DFT results

| formula | case | method | remark | result |
|---|---|---|---|---|
| clean GaAs(110) | surface As atom (bonded to 3 Ga, and to Hf of the adsorbate; 0.3 Å below the adsorbate-free surface's top heavy atom) beside the adsorbed product of the step HfCl4 → HfCl3* + Cl*, adsorption density 0.74 nm⁻² | HSE06 ΔSCF on r2SCAN+rVV10 geometries | its lab check passed, but had no case like this; the product may have lower forms | As 3d5/2 relative binding energy (substrate line set to zero) 0.25 eV |
| clean (110) surface of molybdenum | As atom (bonded to 4 Mo of the surface) of reacted AsH3 (split into As (on Mo) and 3 × H (on Mo)), adsorption density 0.89 nm⁻² | RPBE ΔSCF on r2SCAN+rVV10 geometries | not checked against measurements; other products may be lower | XPS chemical shift of As 3d5/2 vs. As bonded to 3 H in AsH3(g) (adsorbate-free surface work function added) -4.23 eV |